According to r2SCAN+D4, a Cl_S center in ordered CuGa0.5Al0.5S2 (space group I-42m, no. 121) (substitution level 1/16) (remark: doubtful) has a M_tot per cell of 0.111 Bohr magnetons and a maximum atom-resolved spin moment of 0.031 Bohr magnetons.

According to r2SCAN meta-GGA, a V_F^{0} center in Na2SnF6 (space group P-31m, no. 162) (calculated in a cell of 27 atoms) has a M_tot per cell of 1 Bohr magnetons and a maximum atom-resolved spin moment of 0.152 Bohr magnetons.